Computed values

Compound; Symmetry; Case; Method; Remark; Result
orthorhombic NbMoPtAl5; Pmm2, orthorhombic; -; PBEsol; -; "lowest zone-centre optic mode frequency (negative when imaginary) 107.0 cm⁻¹; electron-phonon coupling strength λ 0.341; 300 K electron mean free path 5.575 nm"
infinite-layer SrCuO2; P4/mmm; +4.5% shear strain between [110] and [001]; PET-OMAD-S (machine-learned potential); -; lowest zone-centre optic mode frequency (negative when imaginary) 136.0 cm⁻¹
orthorhombic Na4Be4As3P; Imm2, orthorhombic; -; r2SCAN; -; calculated bandgap energy 1.58 eV
tetragonal Rh2ZnGa; P4/mmm, tetragonal; -; HSE06; -; calculated bandgap energy 0.00 eV
trigonal Sc6O; P-31m, trigonal; -; r²SCAN+D3(BJ)-ATM; -; heat of formation -0.92 eV atom⁻¹
rhombohedral In4AlAs5; R3m, rhombohedral; -; r2SCAN; -; direction-averaged hole mass mh (harmonic mean) 0.081 m_e
trigonal RuNi2Al3; P-3m1, trigonal; -; HSE06; -; lowest zone-centre optic mode frequency (negative when imaginary) 152.0 cm⁻¹
SnSi3; R3m; -0.8% biaxial strain in the (0001) plane; r2SCAN; -; "strain energy Es 1.666 meV atom⁻¹; average in-plane stress (tensile positive) -1.458 GPa"
monoclinic Ru2Co2Ni; P2/m, monoclinic; -1% biaxial strain in the (001) plane; HSE06; -; "density of electronic states g(E) within roughly 0.2 eV on either side of the Fermi level 0.416 states/eV per atom; spin polarization around the Fermi energy -0.29 %; largest single-site spin moment (m_max) 2.269 Bohr magnetons"
monoclinic CdHgSe2; Cm, monoclinic; +1.5% biaxial strain in the (001) plane; Stillinger-Weber (force field); -; lowest zone-centre optic mode frequency (negative when imaginary) 53.35 cm⁻¹
tetragonal AgCu; P4/mmm, tetragonal; -; N12; -; heat of formation 0.08 eV atom⁻¹
tetragonal Mg8Cu2AlZn; P422, tetragonal; +1% uniaxial strain along [001], other dimensions held; SevenNet-l3i5 (machine-learned potential); -; "strain energy Es 0.535 meV atom⁻¹; uniaxial stress σ (positive in tension) 0.869 GPa"
tetragonal Au2CdI4; I-42m, tetragonal; on the lattice of Ag2CdI4; B3LYP+SOC; -; calculated bandgap energy 1.82 eV
rhombohedral tantalum diselenide; R-3m, rhombohedral; +2% biaxial strain in the (0001) plane; rVV10; without LO-TO splitting; top zone-centre optical mode 241 cm⁻¹
monoclinic CoNi3Al2; P2/m, monoclinic; -; PBEsol; -; average volume per atom 11.2 Å³/atom
monoclinic Ge6Se5Te; C2/m, monoclinic; -; HSE06; -; calculated bandgap energy 0.28 eV